Computed values

1. HfSi(001) on top of BaB$_2$Se$_6$(001): r²SCAN+rVV10 minimum distance across the interface d$_{min}$ 2.29 Å, interface dipole (ID) -0.76 eV